Computed values

Crystal; System; Theory; Remark; Soft-mode frequency (E ∥ a) [1/cm]; Soft phonon frequency for polarization along b [1/cm]; Polar soft-mode frequency ω_SM along c [1/cm]; Soft-mode fraction of the ionic dielectric tensor component ε_ion,aa; Proportion of the ionic dielectric response along b arising from the soft phonon; Soft-mode share of the c-axis lattice permittivity
MgO:Be (rock salt, 2 Be_Mg in 16 f.u.); single SQS realization, lattice and atoms fully relaxed at zero pressure, Cm, axes a_pc ≤ b_pc ≤ c_pc; LDA; the same calculation in r2SCAN+rVV10 missed its lab check; 449; 449; 403; 0.10; 0.10; 0.18
perovskite SrTiO3 with 1 Zr for Ti in 4 formula units; (001) film at -3% biaxial strain, space group P4, pseudocubic axes a ≤ b; LDA; "the same calculation in r2SCAN+rVV10 missed its lab check; for one orientation of the dopants; the cell is polar, so this may be a frozen ferroelectric's response; r2SCAN+rVV10 missed a lab check of how strain shifts anatase's soft mode; omits the quantum motion that keeps real SrTiO3 non-polar"; 146; 146; 161; 0.20; 0.20; 0.25